Calculated properties

Within optB88-vdW on rev-vdW-DF2 geometries, an ordered monolayer of the sulfonic acid C12H26O3S (R-SO3H → RSO3* + ½ H2, R = dodecyl) on bare (100)-oriented copper surface (4.51 molecules per nm², 2 per cell) (remark: this kind of calculation missed its lab check; such changes were mostly too negative; noisy by about 0.05 eV) is found to have a work function change upon coating of -1.18 eV.